Computed values

Formula & System & Theory & Remark & Result \\
\hline
an antiparallel bilayer of boron phosphide sliding from Ab Ba to Ab Cb stacking & sites lettered from the bottom, anions in capitals & r2SCAN+rVV10 & - & a (constrained to the monolayer lattice constant a$_{ML}$) 3.199 angstrom \\
a bilayer of ZrSSe (S-Zr-Se from the bottom) on SnSe2 sliding from AbC AbC to AbC BcA stacking & sites lettered from the bottom, anions in capitals, strained to a common lattice & DFT (LDA) & not checked against measurements & a 3.713 angstrom; change in the vacuum-to-vacuum electric potential difference, top minus bottom 36.0 mV; switchable 2D polarisation (half the magnitude of the change in vertical dipole per unit area) 0.159 pC/m; sliding energy barrier from AbC AbC stacking 28.18 meV per unit cell; area-normalised sliding barrier from the AbC AbC stacking 2.361 meV/Å^2; interlayer slip barrier from AbC BcA stacking 2.02 meV per unit cell \\
bilayer of GaSe-type Ga2SSe (Se-Ga-Ga-S from the bottom) on GaSe-type Ga2SSe (S-Ga-Ga-Se from the bottom) sliding from AbbA BaaB to AbbA CbbC stacking & stacking notation starts at the bottom, capitals mark anions & optB86b-vdW & not checked against measurements & a (constrained to the monolayer lattice constant a$_{ML}$) 3.684 angstrom \\
a bilayer of HfSSe (S-Hf-Se from the bottom) on HfS2 sliding from AbC AcB to AbC BaC stacking & sites lettered from the bottom, anions in capitals, strained to a common lattice & optB86b-vdW & not checked against measurements & a 3.640 angstrom; change in the vacuum-to-vacuum electric potential difference, top minus bottom -72.7 mV; switchable 2D polarisation (half the magnitude of the change in vertical dipole per unit area) 0.322 pC/m \\
HfSSe(S-Hf-Se)/ZrS$_2$ on sliding AbC AcB → AbC BaC, HfSSe on top and its atoms listed from the bottom & site order bottom to top, uppercase = anion, coherently strained layers & optB86b-vdW & not checked against measurements & a 3.662 angstrom; change in the vacuum-to-vacuum electric potential difference, top minus bottom -71.4 mV; switchable 2D polarisation (half the magnitude of the change in vertical dipole per unit area) 0.316 pC/m \\
SnSSe(S-Sn-Se)/HfSe$_2$ on sliding AbC AcB → AbC BaC, SnSSe on top and its atoms listed from the bottom & site order bottom to top, uppercase = anion, coherently strained layers & DFT (LDA) & not checked against measurements & a 3.685 angstrom \\
a parallel bilayer of GaSe-type InS on SnSe2 sliding from AbC AbbA to AbC BccB stacking & sites lettered from the bottom, anions in capitals, strained to a common lattice & rev-vdW-DF2 & not checked against measurements & a 3.859 angstrom; change in the vacuum-to-vacuum electric potential difference, top minus bottom -4.1 mV; switchable 2D polarisation (half the magnitude of the change in vertical dipole per unit area) 0.018 pC/m \\
parallel bilayer of WSi$_2$N$_4$ sliding from AbBcBbA BcCaCcB to AbBcBbA CaAbAaC stacking & vertical pressure P$_z$ = 8 GPa, site labels in bottom-up order, uppercase anions & r2SCAN+rVV10 & not checked against measurements & a (constrained to the monolayer lattice constant a$_{ML}$) 2.895 angstrom; change in the vacuum-to-vacuum electric potential difference, top minus bottom -678.8 mV; switchable 2D polarisation (half the magnitude of the change in vertical dipole per unit area) 3.005 pC/m; potential energy barrier for sliding one layer over the other 38.82 meV per unit cell; E$_{barrier}$/A for interlayer sliding 5.347 meV/Å^2; τ$_{max}$ for interlayer sliding 1598 MPa \\
a 5-layer stack of MoSe2 in AbA BcB CaC AbA CaC stacking & sites lettered from the bottom, anions in capitals & rev-vdW-DF2 & not checked against measurements & a (constrained to the monolayer lattice constant a$_{ML}$) 3.294 angstrom; potential step (top vacuum minus bottom vacuum) -109.5 mV; out-of-plane 2D polarisation (positive upwards) -0.970 pC/m \\
a bilayer of PtSSe (Se-Pt-S from the bottom) on H-MoTe2 sliding from AbA BcA to AbA CaB stacking & sites lettered from the bottom, anions in capitals, strained to a common lattice & DFT (LDA) & not checked against measurements & a 3.526 angstrom; change in the vacuum-to-vacuum electric potential difference, top minus bottom 201.4 mV; switchable 2D polarisation (half the magnitude of the change in vertical dipole per unit area) 0.892 pC/m; sliding barrier (out of AbA BcA stacking) 29.04 meV per unit cell; sliding barrier per area (out of AbA BcA stacking) 2.697 meV/Å²; barrier to in-plane interlayer translation out of AbA CaB stacking 24.77 meV per unit cell \\
bilayer of GaSe-type Ga2SSe (S-Ga-Ga-Se from the bottom) on H-MoTe2 sliding from AbA BaaB to AbA CbbC stacking & site order bottom to top, uppercase = anion, coherently strained layers & optB86b-vdW & not checked against measurements & a 3.596 angstrom; change in the vacuum-to-vacuum electric potential difference, top minus bottom 0.2 mV; switchable 2D polarisation (half the magnitude of the change in vertical dipole per unit area) 0.001 pC/m \\
a parallel bilayer of GaSe-type AlSe sliding from AbbA BccB to AbbA CaaC stacking & sites lettered from the bottom, anions in capitals & rev-vdW-DF2 & not checked against measurements & a (constrained to the monolayer lattice constant a$_{ML}$) 3.755 angstrom; change in the vacuum-to-vacuum electric potential difference, top minus bottom 3.3 mV; switchable 2D polarisation (half the magnitude of the change in vertical dipole per unit area) 0.015 pC/m; C11 component of the monolayer's 2D stiffness tensor 74.5 N/m; C12 component of the monolayer's 2D stiffness tensor 17.8 N/m \\
4-layer GaSe with AbbA CaaC AbbA BccB stacking & stacking notation starts at the bottom, capitals mark anions & DFT (LDA) & not checked against measurements & a (constrained to the monolayer lattice constant a$_{ML}$) 3.706 angstrom; potential step (top vacuum minus bottom vacuum) -30.2 mV; out-of-plane 2D polarisation (positive upwards) -0.267 pC/m \\
an antiparallel bilayer of MgBr2 on ZrSe2 sliding from AbC AcB to AbC BaC stacking & sites lettered from the bottom, anions in capitals, strained to a common lattice & rev-vdW-DF2 & not checked against measurements & a 3.792 angstrom; change in the vacuum-to-vacuum electric potential difference, top minus bottom -57.7 mV; switchable 2D polarisation (half the magnitude of the change in vertical dipole per unit area) 0.256 pC/m \\
5-layer stack of H-MoTe2 in AbA BcB AbA BcB CaC stacking & stacking notation starts at the bottom, capitals mark anions & r2SCAN+rVV10 & - & a (constrained to the monolayer lattice constant a$_{ML}$) 3.536 angstrom \\
bilayer of α-In$_2$Se$_3$-type In$_2$S$_3$, upper layer fourfold side up and lower layer fourfold side down, sliding from AbBcA BaCcB to AbBcA CbAaC stacking & vertical pressure P$_z$ = 2 GPa, site labels in bottom-up order, uppercase anions & DFT (LDA) & not checked against measurements; a layer's own planes slip at some shifts, so it may keep its form only by symmetry & a (constrained to the monolayer lattice constant a$_{ML}$) 3.824 angstrom; change in the vacuum-to-vacuum electric potential difference, top minus bottom -61.2 mV; switchable 2D polarisation (half the magnitude of the change in vertical dipole per unit area) 0.271 pC/m \\